Simulation summary

We ran r²SCAN on SrIn2WTe6 in P-3m1 and found that its formation energy is -0.42 eV/atom.

When FeRu in No. 194 is calculated with r²SCAN, the formation energy is 0.13 eV/atom.

We ran r²SCAN on Li2SrCr2Se5 in P2/c and found that its formation energy is -1.32 eV/atom.

We ran HSE on Li2GeIrO6 in No. 34 and found that its formation energy is -1.36 eV/atom.

When Ba3BiSnO4 in P1 is calculated with r²SCAN, the formation energy is -2.12 eV/atom.

When Ge4Se3S in P-1 is calculated with r2SCAN+rVV10, the formation energy is -0.23 eV/atom.

We ran r2SCAN+U+rVV10 on Co5TeO8 in No. 166 and found that its formation energy is -1.29 eV/atom.

We ran r²SCAN on CaLa3Mg5 in No. 71 and found that its formation energy is -0.10 eV/atom.

We ran r²SCAN on TiTaN3 in Pcca and found that its formation energy is -1.43 eV/atom.

When CaSn6 in No. 166 is calculated with r²SCAN, the formation energy is -0.19 eV/atom.

When Ra2SiO4 in No. 198 is calculated with r²SCAN, the formation energy is -3.06 eV/atom.

When ThFe2B2 in No. 70 is calculated with r²SCAN, the formation energy is -0.26 eV/atom.